Simulation summary

crystal	symmetry	case	method	remark	result
SiH3N(CH3)2(a) → SiH2N(CH3)2(a) + H(a) on the W(110) facet	-	-	optB88-vdW//rev-vdW-DF2	not checked against measurements	ΔE_rxn (species adsorbed separately) -0.24 eV
rutile SnO2	P42/mnm	In on Sn's site	hybrid DFT (HSE06)	a lower state may be missing; not checked against measurements	E_ZPL (electron capture, initial charge 0) 2.34 eV; Franck–Condon shift for electron capture at charge 0 1.31 eV; mean energy of the phonons coupled to electron capture by a center of charge 0 48 meV; Huang–Rhys factor (lower bound) for electron capture in the 0 charge state 27.3; classical electron capture barrier for charge state 0 0.20 eV; emission maximum assuming radiative electron capture by a center of charge 0 1.03 eV
amorphous InGaZnO_x (In/Ga/Zn molar ratio 2/2/1)	-	O atom (bonded to 2 In and 1 Ga at 1.95 to 2.13 Å), pristine structure from quench run 8	HSE06 on r2SCAN geometries	such values missed their lab check; a learned potential made the glass	electric quadrupole coupling constant C_Q of the O-17 nucleus 3.27 MHz
5-layer stack of GaSe in AbbA CaaC AbbA CaaC AbbA stacking	-	stacking written from the bottom layer up, anion sites capitalized	r2SCAN+rVV10	not checked against measurements	difference in mean electrostatic potential at the atomic sites (layer 2 minus layer 1, counted from the bottom) 26.5 mV; interlayer electron transfer from layer 1 up to layer 2 -0.76 ×10¹² cm⁻²; difference in mean electrostatic potential at the atomic sites (layer 3 minus layer 2, counted from the bottom) -19.0 mV; interlayer electron transfer from layer 2 up to layer 3 0.68 ×10¹² cm⁻²; difference in mean electrostatic potential at the atomic sites (layer 4 minus layer 3, counted from the bottom) 19.0 mV; interlayer electron transfer from layer 3 up to layer 4 -0.68 ×10¹² cm⁻²